compound  case  method  remark  result
Ta(HN(CH3)2)(N(CH3)2)(NH) adsorbed on N-terminated ε-TaN(10-11)  -  rev-vdW-DF2  -  net adsorbate charge (Bader partitioning of the electron density) -0.14 e; ΔΦ upon adsorption (1 adsorbate per 1.12 nm²) -1.47 eV; maximum harmonic vibrational wavenumber of the adsorbate 3309 cm-1
acetylacetone (enol) adsorbed on Ir(111), with a quarter layer of O in fcc hollows (2×2)  associative (non-dissociative) adsorption at 0.98 nm⁻²  r2SCAN+rVV10  a bond of the surface opens  Bader net charge on the adsorbed molecule or its fragments 0.48 e; change in work function on adsorption (ΔΦ) -0.77 eV
CCHC adsorbed on Ru(0001) precovered with 3.9 O per nm²  1.02 nm² cell  rev-vdW-DF2  -  net adsorbate charge (Bader partitioning of the electron density) -0.81 e; ΔΦ<sub>ads</sub> -0.10 eV; maximum harmonic vibrational wavenumber of the adsorbate 3043 cm-1
SiMe4 adsorbed on bare Ge(100), with buckled dimers (p(2×2))  associative (non-dissociative) adsorption at 0.78 nm⁻²  r2SCAN+rVV10  -  Bader net charge on the adsorbed molecule or its fragments -0.02 e; change in vacuum level on adsorption -0.22 eV